KLiS2Zn in I-4m2
functional: HSE
calculated band gap: 3.74 eV

BaF6RbY in P-6
functional: HSE
volume per atom: 15.8 Å³ per atom

Li4S2Se in P4mm
functional: HSE
calculated band gap: 2.01 eV

AsSeTi in P4/nmm
functional: r2SCAN+rVV10
volume per atom: 17.6 Å³ per atom